Simulation summary

compound, case, functional, remark, smallest bond length d(Zr–O) [angstrom], longest Zr–O bond length [angstrom], r(Zr_surf–Cl_ads) [angstrom]
clean (-111) face of ZrO2 in the monoclinic phase, "surface Zr atom (bonded to 6 O, and to Cl of the adsorbate; 0.9 Å below the adsorbate-free surface's top heavy atom; one of 2 alike) beside intact adsorbed SiCl4, coverage 0.75 × 10¹⁴ cm⁻²", r2SCAN+rVV10, "at best metastable, as a reacted form is lower", 2.05, 2.29, 2.68